r2SCAN-D4//rev-vdW-DF2 run on SiI4 in the solid state, molecular crystal, space group Pa-3, 8 formula units per primitive cell (remark: the same calculation in rev-vdW-DF2 missed its lab check on differences between like compounds) finished: static energy of sublimation ΔE_sub, phonons and molecular vibrations excluded = 64.7 kJ/mol, molar sublimation enthalpy Δ_subH_m(298 K) = 59.9 kJ/mol, dispersion component (D4) of the static energy of sublimation = 43.8 kJ/mol
ωB97X-D3(BJ) run on pre-reaction complex of the gas-phase oxidative addition Co(CO)3 + CH3CH2I → Co(C2H5)I(CO)3, total electron spin 1/2 finished: length of the C–I bond that is cleaved in the reaction = 2.14 Å, carbon-iodine bond order from Mayer analysis for the bond that the reaction breaks = 0.99, cobalt–carbon distance for the bond that the reaction forms = 3.64 Å, MBO of the Co–C bond that forms in the reaction = 0.00, cobalt–iodine distance for the bond that the reaction forms = 2.51 Å, MBO of the Co–I bond that forms in the reaction = 0.57
DFT-PBEsol run on tungsten monocarbide [P-6m2], randomly distributed substitutional S on C sites, concentration 6% on the carbon sublattice, 2.9 per 100 sites overall finished: density = 15.6 g/cm³, volume change relative to the perfect crystal with the same number of lattice sites (uncertainty at least 0.5 percentage points) = 2.0 %
BEEF-vdW on rev-vdW-DF2 geometries run on adsorbate-free Cu(100) surface, ordered monolayer of the phosphonic acid C12H27O3P (R-PO(OH)2 → RPO3H* + ½ H2, R = dodecyl), 1-molecule cell, 3.94 molecules/nm² (remark: not checked against measurements) finished: grafting energy per molecule from the vapour onto the ungrafted surface (favourable when negative) = -1.88 eV, work function of the bare surface = 4.77 eV
RPBE run on Ta-terminated rock-salt TaN(111) / C11b MoSi2(110) junction, layers listed bottom to top, 7:3 commensurate supercell, up to 2.6% strain, close-packed directions misaligned by 19° between successive crystals (remark: the same calculation in r2SCAN missed its lab check; an idealized interface) finished: interfacial work of adhesion between the TaN underlayer and the MoSi2 overlayer = 4.17 J m-2
PBEsol ΔSCF on r2SCAN+rVV10 geometries run on gaseous (1,5-cyclooctadiene)dimethylplatinum (PtMe2(cod)), C atom (bonded to H, 2 C and Pt; one of 4 alike), free molecule (remark: its lab check passed, but lacked some of these elements) finished: C 1s CEBE (vs. vacuum, calibrated to one measured line) = 290.25 eV, C 1s core-level shift with respect to C bound to 4 H atoms in gaseous CH4 = -0.59 eV
ωB97X-D3(BJ) run on vapor-phase oxidative addition (OA) step Pt(CH3)2 + CH3CH2I → Pt(C2H5)(CH3)2I finished: Hirshfeld charge on Pt in the product = 0.46 e
DFT-HSE06 run on wurtzite GaN [P63mc], O on N's site, charge +1 finished: d(O–Ga) for the 3 closest Ga atoms = 2.03 Å, O–Ga stretching force constant for the 3 nearest Ga neighbors = 2.3 eV/Å², interatomic distance r(O–Ga) to the 4th closest Ga atom = 2.05 Å, O–Ga stretching force constant for the 4th nearest Ga atom = 1.7 eV/Å²
HSE06+rVV10 on r2SCAN+rVV10 geometries run on single Ca atom on bicrystalline freestanding monolayer h-BN, 21.8° tilt boundary, 5-7 ring structure with N-N bonds, relaxed adsorption geometry, approach from above, periodic sheet of 96 atoms (remark: the cell has a second, opposite boundary) finished: HOMO energy referenced to vacuum at the atom-bearing face = -4.87 eV, bottom empty electronic level, measured from the vacuum level on the side where the atom sits = -2.10 eV
r2SCAN-D4//ωB97X-D3(BJ) run on gas-phase ion-pair formation e⁻ + LuMe2 → LuMe⁺ + CH3⁻ + e⁻ (remark: not checked against measurements) finished: thermochemical onset at 0 K = 8.72 eV
r2SCAN+rVV10 run on wurtzite-type AlN(0001) layer contacted on both sides by grounded NbN(110) electrodes, 8 cation layers thick, rock-salt NbN strained to match the film, abrupt interfaces, single domain (remark: not checked against measurements) finished: E⊥ in the film (normal to the film plane, negative if opposing P) = -4.3 MV/cm
rev-vdW-DF2 run on cyclo[C(CHCH3)CHCHCHCH] adsorbed on Rh(111) finished: shortest C–Rh bond length between adsorbate and surface = 2.10 Å, largest C-C bond length inside the adsorbate = 1.51 Å